r2SCAN+rVV10 run on monoclinic Th2IrI2 in C2/m finished: thorium 6d density of states at the Fermi energy per eV per thorium atom = 0.81, thorium 5f density of states at the Fermi energy per eV per thorium atom = 0.21, iridium 5d density of states at the Fermi energy per eV per iridium atom = 0.058, iodine 5p density of states at the Fermi energy per eV per iodine atom = 0.058
DFT (r2SCAN) run on orthorhombic RuAuAl2 in Cmmm finished: ruthenium 4d density of states at the Fermi energy per eV per ruthenium atom = 0.60, gold 5d density of states at the Fermi energy per eV per gold atom = 0.091, aluminum 3p density of states at the Fermi energy per eV per aluminum atom = 0.19